DFT results

r2SCAN on r2SCAN+rVV10 geometries predicts that intact adsorbed Pt(MeCp)Me3 on bare W(110) (coverage 0.88 per nm²) (remark: partly dissociated, with a bond stretched by over 18%; at best metastable, as a reacted form is lower) has a work function (WF) of the surface with the adsorbed species of 4.14 eV.